formula  space group  case  theory  remark  formation energy from the elements [eV per atom]  experiment
Ga2In2As3Sb  P3m1  -  DFT (PBE)  doubtful: it includes the strain energy of another functional's geometry  -0.17  -
4H-SiC  -  relaxed from P63mc  LAK  doubtful: it includes the strain energy of another functional's geometry  -0.30  formation enthalpy = -66.6 kJ/mol, or -0.345 eV/atom (4H)
HgNiF3  Pm-3m  -  DFT (PBE)  -  -1.30  -
GaKSiO4  P63  -  DFT-LDA  doubtful: it includes the strain energy of another functional's geometry  -2.55  -